Calculated properties

Q: What does HSE06+BSE give for Sc2YAlN4 in P3m1 (constrained to the Sc2InAlN4 lattice)?
A: The Eb^exc of the direct-exciton ground state is 0.350 eV, the E_opt (first bright exciton) is 3.622 eV and the refractive index at λ = 589 nm from the Bethe–Salpeter equation is 2.605.

Q: What does HSE06+BSE give for BeO in F-43m?
A: The Eb^exc of the direct-exciton ground state is 0.630 eV, the E_opt (first bright exciton) is 8.846 eV and the refractive index at λ = 589 nm from the Bethe–Salpeter equation is 1.821.
Experimentally, BeO (hexagonal, P63mc) has a refractive index of 1.719 (293 K). Experimentally, BeO (wurtzite, P63mc) has an exciton binding energy of 175 meV.